Simulation summary

Formula  Space group  Case  Theory  Remark  Result
rhombohedral GeSn8C  R3m  -  GFN1-xTB (tight binding)  -  atomic volume 28.1 A^3/atom
hexagonal hafnium zirconium palladium antimonide (Hf3Zr3PdSb2)  P-62m  (0001)-plane biaxial strain: +1.5%  SCAN  -  average DOS within approximately ±0.2 eV of the Fermi level 0.553 states/eV per atom
NiCo6Ag  P4/mmm  at 9 GPa  DFT (r2SCAN)  -  average DOS within approximately ±0.2 eV of the Fermi level 0.739 states/eV per atom; spin polarization P close to the Fermi level -66.10 %; maximum spin magnetic moment on a single atom 1.986 Bohr magnetons
monoclinic GdIn4 intermetallic  P21/m  -  DFT (PBEsol)  -  aggregate compressional wave velocity V_P 3.209 km/s; polycrystalline transverse sound velocity 1.632 km/s; Debye temperature from elastic constants 187.5 K
monoclinic iron cobalt silicide (FeCo3Si2)  C2/m  -  hybrid DFT (HSE06)  doubtful  formation energy per atom -0.51 eV/atom
hexagonal chromium aluminum nitride (Cr3AlN2)  P63/mmc  -  r2SCAN+rVV10  -  net magnetization 1.20 μ_B/atom
C2Cl2FNS  P212121  +2.4% biaxial strain in the (001) plane  r2SCAN+rVV10  -  calculated bandgap energy 3.95 eV
trigonal ruthenium titanium oxide (RuTi2O6)  P312  (0001)-plane biaxial strain: -1.5%  PBEsol+DMFT  -  long-time d-shell moment in the paramagnet (maximum over sites) 1.529 Bohr magnetons; largest instantaneous d-shell magnetic moment 1.986 Bohr magnetons
orthorhombic beryllium mercury zinc sulfide (BeHgZnS3)  Imm2  -  MACE-MPA-0 (machine-learned potential)  -  formation energy per atom -0.61 eV/atom
Ca4AgGeN2  Amm2  -  MACE-MPA-0 (machine-learned potential)  -  atomic volume 20.3 A^3/atom
Nd2Co2Al  Immm  at 20 GPa  PBEsol+DMFT  4f levels left out  calculated bandgap energy 0.00 eV
hexagonal Co3Ni intermetallic  P-6m2  -  rSCAN  -  atomic volume 10.5 A^3/atom